Calculated properties

Within r2SCAN, the N_O defect in amorphous InGaZnO<sub>4</sub> with a low mass density of 4.75 g cm⁻³ (E<sub>F</sub> at CBM, vs. ½N<sub>2</sub> and ½O<sub>2</sub>, original O-site coordination: 1 Ga (1.82 Å) + 2 In (2.15, 2.16 Å)) (remark: a learned potential made the glass; not checked against measurements, and a related check on crystals missed; a single hole may be bound too weakly; one site in one model) is found to have a formation energy (charge 0) of 4.56 eV. Ir on Si's site paired with one Si vacancy in orthorhombic iridium monosilicide (IrSi) [Pnma, No. 62] was studied in r²SCAN + transition-state theory with r²SCAN vibrations (remark: this method missed its lab check on diffusion in compounds; the perfect crystal would probably distort at 0 K; a lower path may exist; the crystal distorts easily, so it may depend on the cell), where its log10 of the defect's own diffusion coefficient in cm²/s at 300 °C (along c) equals -16.4. The reaction Si-O + H2 → Si-H + H-O of one molecule with one Si-O bond in Si<sub>2</sub>N<sub>2</sub>O in non-crystalline form (attack at the Si of one SiO1N3 unit, 1.64 Å bond picked for low saddle-point energy, leaving O shared by 2 Si with a bridging angle of 115°) was studied in r²SCAN+rVV10 (remark: this method missed its lab check on reaction energies; a learned potential made the glass; the attacked bond doesn't fully break), where its free energy of reaction (each gas at 1 bar, 25 °C) equals 1.61 eV, its free energy of reaction (each gas at 1 bar, 400 °C) equals 2.11 eV and its free energy of reaction (each gas at 1 bar, 900 °C) equals 2.77 eV. Within r²SCAN+rVV10//rev-vdW-DF2, C<sub>2</sub>H<sub>4</sub>* on CO-precovered Ir(111), 3.9 CO nm⁻² (in-plane cell area 1.03 nm²) (remark: the same calculation in rev-vdW-DF2 missed its lab check on clean surfaces) is found to have an adsorption energy (negative if bound) of -1.44 eV and a change in adsorption energy from the clean surface (positive if weaker) of 0.16 eV.